Compound & Symmetry & System & Functional & Remark & Surface energy [J/m²] & observed \\
\hline
(11-20) NiCoLa$_2$ surface & R3m & d$_{slab}$ = 6.0 Å & PBE & doubtful: the cell's symmetry or starting geometry may have kept it from a lower structure & 0.99 & - \\
HfIrSi2 & Pmn21 & (100) surface, 4.0 Å film & PBE & - & 1.51 & - \\
PdAg2 & C2/m & (100) surface, 4.6 Å film & PBE & doubtful: it includes the strain energy of another functional's geometry & 1.04 & - \\
Ga3NAs2 & I-4m2 & (100) surface, 7.6 Å film & PBE+D3(BJ) & doubtful: it includes the strain energy of another functional's geometry & 0.74 & - \\
(010) WVSi$_4$ surface & Cmmm & d$_{slab}$ = 7.8 Å & LDA (VWN) & doubtful: it includes the strain energy of another functional's geometry & 2.58 & - \\
(010) WTa$_4$C$_5$ surface & Immm & d$_{slab}$ = 6.6 Å & PBE & doubtful: it includes the strain energy of another functional's geometry & 1.55 & - \\
(11-20) Al$_3$Ga$_2$As$_4$Sb surface & R3m & d$_{slab}$ = 6.1 Å & PBEsol & - & 0.74 & - \\
(001) RuCo surface & Cmcm & d$_{slab}$ = 11.7 Å & PBEsol & - & 3.12 & - \\
Sr2Pt2Cd & Immm & (100) surface, 9.1 Å film & MACE-MPA-0 (machine-learned potential) & - & 0.67 & - \\
(110) In$_2$Si$_2$O$_7$ surface & C2/m & d$_{slab}$ = 10.5 Å & PBEsol & doubtful: it includes the strain energy of another functional's geometry & 1.08 & - \\
(110) vacancy-ordered double perovskite SnCs$_2$Cl$_6$ surface & Fm-3m & d$_{slab}$ = 11.0 Å & PBEsol & - & 0.10 & - \\
Ge2STe & Cm & (010) surface, 8.1 Å film & PBEsol & doubtful: it includes the strain energy of another functional's geometry & 0.39 & - \\
B2 RuAl & Pm-3m & (110) surface, 8.4 Å film & WC & doubtful: it includes the strain energy of another functional's geometry & 2.49 & - \\
(100) TiZr$_4$C$_5$ surface & C2/m & d$_{slab}$ = 4.7 Å & r2SCAN & doubtful: it includes the strain energy of another functional's geometry & 4.04 & - \\
(111) antifluorite Na$_2$S surface & Fm-3m & d$_{slab}$ = 7.5 Å & PBE & doubtful: it includes the strain energy of another functional's geometry & 0.24 & - \\
(100) In$_5$P$_4$As surface & I-4m2 & d$_{slab}$ = 4.2 Å & LDA & doubtful: it includes the strain energy of another functional's geometry & 0.61 & - \\
(100) W$_2$Ti surface & C2/m & d$_{slab}$ = 7.8 Å & EAM (force field) & - & 2.24 & - \\
(110) zinc-blende CuBr surface & - & d$_{slab}$ = 11.9 Å & RPBE & doubtful: it includes the strain energy of another functional's geometry & -0.18 & - \\
(11-20) CuPt-ordered AlGaAs$_2$ surface & - & d$_{slab}$ = 8.0 Å & PET-OMAD-S (machine-learned potential) & - & 0.71 & - \\
(11-20) Ga$_2$SrH$_2$ surface & P-3m1 & d$_{slab}$ = 6.7 Å & MS2 & doubtful: it includes the strain energy of another functional's geometry & 1.06 & - \\
(110) zinc-blende GaP surface & F-43m & d$_{slab}$ = 15.4 Å & PBE+D3(BJ) & - & 1.02 & surface energy = 0.94 J/m² ((110) face, fracture energy, fracture experiments) \\
(100) NiCo$_2$Si$_6$ surface & I4/mmm & d$_{slab}$ = 5.6 Å & PET-MAD-S 1.6 (machine-learned potential) & - & 1.78 & - \\
(11-20) PdSe surface & P6$_3$/mmc & d$_{slab}$ = 5.7 Å & r2SCAN & - & 0.56 & - \\
Si2CN4 & Aea2 & (100) surface, 13.8 Å film & LDA & doubtful: it includes the strain energy of another functional's geometry & 1.50 & - \\